First-principles data

1. orthorhombic Ca4SSe3 [No. 65]: PET-OMAD-S (machine-learned potential) energy of formation -2.09 eV per atom
2. monoclinic Ag2GeS3 [No. 9]: SevenNet-l3i5 (machine-learned potential) energy of formation -0.22 eV per atom [lab value: Ag2GeS3 (Cmc21): formation enthalpy -198 kJ/mol (298 K, EMF)]